Simulation summary

[PBEsol ΔSCF on r2SCAN geometries] α-SnO in P4/nmm, vacancy of Sn, charge -2, atom: Sn with 4 O at 2.12 to 2.33 Å, 3.5 Å from the defect (remark: such values missed their lab check, which had only other elements): Sn 3d core-level shift relative to the perfect crystal = -0.60 eV
[ωB97M-V//ωB97X-D3(BJ)] I loss from SnCl2I⁺ to give SnCl2⁺ in the gas phase (remark: not checked against measurements): dissociation energy D_0 = 2.33 eV